Simulation summary

compound, symmetry, theory, result
calcium titanium oxide CaTi4O9, I-4, r²SCAN, calculated density 3.95 g/cm³; E_compound − E_competing phases 108 meV/atom; E_coh 6.58 eV atom⁻¹
Cs6AuSbTe, P-6, r2SCAN+rVV10, formation energy -0.67 eV atom⁻¹
Al3BC, P6_3/mmc, r²SCAN, calculated density 2.85 g/cm³; E_coh 5.11 eV atom⁻¹
MgPd2Pb intermetallic, Fm-3m, r²SCAN, calculated density 10.39 g/cm³; E_compound − E_competing phases 38 meV/atom; E_coh 3.65 eV atom⁻¹; DOS at E_F 0.40 per eV per atom